crystal	space group	system	theory	remark	result
C3Si5	Cm	-	PET-MAD-S 1.6 (machine-learned potential)	-	volume 12.3 Å³/atom
WNbTe4	-	2D slab, +1% uniaxial strain along a shortest lattice vector	PET-OMat-S (machine-learned potential)	-	elastic strain energy 0.603 meV/atom; in-plane uniaxial stress (+ tensile, − compressive) 0.513 N/m
ZrTiN$_{2}$	R$\bar{3}$m	-	PBE	-	volume 10.9 Å³/atom
BiIn$_{3}$O$_{6}$	R3	-	SevenNet-0+D3(BJ) (machine-learned potential)	-	volume 13.8 Å³/atom
GeScSbTe4	I-4m2	+1.5% uniaxial strain along [001]	LDA	-	volume 29.7 Å³/atom
GeIn$_{2}$S$_{2}$Te$_{2}$	-	free-standing 2D crystal, in the GeBi$_{2}$S$_{2}$Te$_{2}$ lattice	PBEsol	-	mean nearest-neighbour distance 2.752 Å; thickness t measured between outermost atomic centres 9.533 Å; average of the 6 shortest interatomic distances from the In site 2.817 Å
MnVN$_{2}$	R$\bar{3}$m	-	PBE	-	density of states within about 0.2 eV of the Fermi energy 0.703 states/eV per atom; average v$_{F}$ 3.528 10⁵ m/s; spin polarisation in the vicinity of the Fermi level 9.72 %; largest on-site spin moment 2.636 μ_B
TaNbC$_{2}$	P3m1	-	r2SCAN	doubtful: it includes the strain energy of another functional's geometry	ΔH$_{f}$ -0.58 eV/atom